Simulation summary

We ran r2SCANh on BaSr2MgGe2O8 (P-3m1) and found that its calculated bandgap is 5.3 eV.